Calculated properties

ordered MgIn0.5Ga0.5 [P4/mmm, tetragonal]
functional: r²SCAN
nearest neighbours (Mg–Ga): 3.06 Å
nearest neighbours (Mg–In): 3.06 Å